C (space group Fd-3m), Mg on C's site next to interstitial C, charge -1, spin 1/2, about Cs symmetry, nucleus: C with 4 C at 1.41 to 1.60 Å and 1 Mg at 2.31 Å, 1.41 Å from the atom with the most spin
functional: PBEsol on HSE06 geometries
isotropic ¹³C hyperfine coupling constant: -19.4 MHz
b(¹³C) (where A∥ = a + 2b): -1.36 MHz
spin density integrated over the atom's Voronoi cell: 0.006 electrons

4H-SiC (space group P63mc), Mg on Si's site next to P on C's site, 4H polytype, charge +1, spin 1, on the quasi-cubic site of C and the quasi-cubic site of Si, about Cs symmetry, nucleus: C with 4 Si at 1.87 to 1.90 Å, 2.84 Å from the atom with the most spin, mean of 2 alike
functional: DD-PBE0 on HSE06 geometries
isotropic ¹³C hyperfine coupling constant: 5.93 MHz
b(¹³C) (where A∥ = a + 2b): 4.39 MHz
spin density integrated over the atom's Voronoi cell: 0.077 electrons